At the rev-vdW-DF2 level, CH3CH2O(ads) on Ir(111) (1.9 CH3C5H4/nm² preadsorbed) (supercell area of 1.61 nm²) shows a shortest bond from adsorbate O to surface Ir of 2.01 Å, a longest C-H bond length within the adsorbate of 1.12 Å, a C-C bond length within the adsorbate of 1.52 Å and a C-O bond length within the adsorbate of 1.41 Å.